BiSb3Te6, two-dimensional (2D) nanosheet by RPBE => IP 4.8 eV
Ga2AlPSb2 in P3m1, point defect Al_{Sb}^{0} (next to 1 Al and 3 Ga), supercell size: 24 atoms by r²SCAN => avg. 1NN radial relaxation around the defect (+ outward, − inward) -0.074 Å, largest host-atom relaxation distance 0.116 Å
Hf3Zr2 in C2/m by PBE => minimum nearest-neighbour distance 3.136 Å
WMo3Te2S6 in Pm by rev-vdW-DF2 => mean atomic volume 20 Å³ per atom
Al3P2As in P1, point defect Va_{P}^{0} (site 4 of 4), supercell size: 24 atoms by PBE (remark: doubtful: the moment doesn't fit the electron count, so bands are partly filled on this k-mesh) => cell spin magnetic moment 0.777 μB, maximum site-projected spin moment 0.054 μB
In2AlGaO6 in R3, point defect Pb_{Al}, 1 of 4 replaced by PBE => ΔE_sub 6.4 eV
GaAlAs2 in C2, (100) face, slab thickness = 20.3 Å by PBE => IP 5.1 eV
MnFeGe2 in P2_1, (100) face, slab thickness = 13.9 Å by PBEsol => net magnetic moment μ 0.9 μB per atom
HfSSe in P3m1, two-dimensional (2D) nanosheet, 3 ML by PBE0@PBE (remark: doubtful: the k-mesh, or the interpolation on it, may be too coarse) => IP 6.4 eV
ilmenite MgTiO3, (0001) face, slab thickness = 18.5 Å by PBEsol => EA 2.3 eV
Cs2Na2TeS in P4mm, point defect Te_{S}^{0}, supercell size: 24 atoms by PBE => avg. 1NN radial relaxation around the defect (+ outward, − inward) 0.163 Å, largest host-atom relaxation distance 0.167 Å
Pa2SO3 in Pn-3m by MACE-MPA-0 (machine-learned potential) (remark: doubtful: the cell and its end members may not have kept one structure) => energy relative to the composition-weighted average of PaO2 and PaS2 in their Fm-3m forms 371.7 meV per atom